DFT results

V_O in amorphous Ga-Zn-O (Ga:Zn = 1:2 at. ratio), sample #5, 156 atoms | r2SCAN (remark: a learned potential made the glass; not checked against measurements) | E_mean over all locally relaxed O sites − E_min (lowest found), charge state +2: 1.66 eV | site-to-site standard deviation of the energy across all O sites, charge state +2, local relaxation only: 0.77 eV
gas-phase dissociative ionization e⁻ + Al(hfac) → Al + hfac⁺ (rearranged) + 2 e⁻, hfac: hexafluoroacetylacetonato | PBE0-D3(BJ)//ωB97X-D3(BJ) (remark: not checked against measurements) | thermochemical threshold at 0 K: 15.22 eV
(10-10)-oriented AlN with a clean surface, etch step *NH2 + *NH → *N + NH3(g) (NH3 forming from NH2 and a neighbouring NH; once the site has reacted with 3 HCl), A = 0.93 nm² per surface cell | rev-vdW-DF2//r2SCAN+rVV10 (remark: not checked against measurements; the initial surface may have a lower form) | reaction energy to the separated products: 4.11 eV | ΔE_rxn (to adsorbed products): 2.67 eV
excess Al atom in non-crystalline Ta50C25N25, largest interstitial voids as initial sites, relaxed, arithmetic mean over sites | r2SCAN (remark: this method missed its lab check; a learned potential made the glass; the glass settled further at some sites; single hops understate the barrier to diffusion) | lowest single-hop migration barrier: 1.96 eV | solution energy at the saddle point of the lowest-barrier hop, relative to bulk Al: 2.16 eV